DFT results

| compound | case | functional | remark | shift in the O K-edge absorption threshold with respect to the same atom without the defect [eV] | change in oxygen K-edge X-ray absorption centroid energy from that of the same atom without the defect [eV] |
|---|---|---|---|---|---|
| a-InGaZnO₄ (low density, 5.24 g/cc) | O atom (neighbours Ga at 1.84 Å (which has 4 O), Ga at 1.97 Å (5 O), Zn at 2.03 Å (5 O), In at 2.64 Å (5 O); 2.25 Å from the defect) at an O vacancy (charge +2; the missing O was bonded to 1 In and 2 Ga; nearest metals Ga at 2.0 Å, In at 2.6 Å, Zn at 2.8 Å, Ga at 2.8 Å and Ga at 3.2 Å) | r²SCAN with half a core hole | such values missed their lab check; a learned potential made the glass; includes a lasting rearrangement of the glass | -0.14 | -0.26 |
| amorphous In-Ga-Zn oxide (In:Ga:Zn = 2:3:1) | O atom (neighbours Ga at 1.95 Å (which has 5 O), Zn at 1.99 Å (4 O), In at 2.13 Å (6 O); 3.48 Å from the defect) at an O vacancy (charge 0; the missing O was bonded to 1 In and 2 Ga; nearest metals In at 1.4 Å, Ga at 2.0 Å, Ga at 2.5 Å, Zn at 3.5 Å and Ga at 3.5 Å) | r²SCAN with half a core hole | such values missed their lab check; a learned potential made the glass | -0.31 | 0.04 |